First-principles data

Calculations on cubic Fe₄Cu₃NdO₁₂ (Im-3, no. 204) with Boltzmann equation in r2SCAN+U+rVV10 yield an avg. phonon Γ/ω (r2SCAN+U+vdW, 300 K) of 1.42 %.